DFT results

| Crystal | Symmetry | Case | Method | Remark | Result | observed |
|---|---|---|---|---|---|---|
| GeSb2Se2Te2 | #44 | - | SCAN | doubtful: it includes the strain energy of another functional's geometry | E_form -0.1 eV/atom | - |
| aluminium chloride | - | two-dimensional structure | r2SCANh | - | electron affinity (EA) 1.8 eV | - |
| high-temperature hexagonal cesium trichlorocuprate(II) | #194 | - | PBE | - | D_calc 3.566 g/cc; mean distance to the closest neighbouring atom 2.701 Å; lattice constant a 7.343 Å; lattice parameter c 6.038 Å; average distance from the Cu site to its 6 nearest neighbors 2.457 Å | a = 7.229, c = 6.149 Å (α, single crystal, 470 K, X-ray diffraction) |
| SnMg4SiO8 | #156 | lattice fixed to that of Mg4GeSiO8 | PBEsol | - | me* 0.43 m₀ | - |